Calculated properties

KLi2SeCl (I4mm); SCAN+rVV10; harmonic mean of the directional hole effective masses: 1.427 m_e
RhIr7 (Fm-3m); PET-OMat-S (machine-learned potential); E_form: -0.01 eV per atom
wolframite-type magnesium molybdate (P2/c, monoclinic), -3.6% biaxial strain in the (001) plane, other dimensions held; GGA-PBEsol; strain energy per atom: 30.02 meV/atom; ⟨σ_∥⟩ (tension positive): -13.49 GPa
tetragonal cadmium tin arsenide (CdSnAs2) (P-4m2, tetragonal); r²SCAN; length of lattice vector a: 4.278 Å; lattice constant c: 6.198 Å; density: 5.576 g/cc; average nearest-neighbor distance: 2.639 Å; minimum distance from Sn to its nearest neighbors: 2.646 Å; longest Sn bond length in the first coordination shell: 2.646 Å [experimental value: CdSnAs2 (chalcopyrite, I-42d): density = 5.72 g/cm³]